Ta3Al2C [P4132] by PBEsol → formation energy from the elements -0.48 eV atom⁻¹
BaBi2O4 [C2/m] by PBEsol+D3 → electron effective mass m* 0.43 m0
CoCaLiH6 [F-43m] by LDA → mean electronic dielectric constant ε_∞ 4.602, long-wavelength index of refraction (isotropic average) 2.145, birefringence n_∥ − n_⊥ relative to the optic axis 0.000
Zn3S2Se [P21], Al substituting for Zn (site 2 of 3), 1 in 12 by r2SCAN+rVV10 → substitutional energy 1.41 eV
PtCu3 [I4/mmm], Li substituting for Cu (site 2 of 2), 1 in 24 by PBEsol → substitutional energy -0.49 eV
Ni2ScGe2 [I4/mmm], yttrium incorporated on the scandium sublattice, substitution level 1/5 by r2SCAN → electronic density of states near the Fermi level (within about 0.4 eV) 0.666 states/eV per atom
K2MoO2S2 [C2/c], (001) surface, 8.2 Å film by r2SCAN → VBM depth below vacuum 6.11 eV
AuNiSr2N [P4/mmm] by PBEsol+DMFT → maximum long-time d-shell magnetic moment in the paramagnetic phase 0.030 μ_B, largest instantaneous d-shell moment m_inst 0.714 μ_B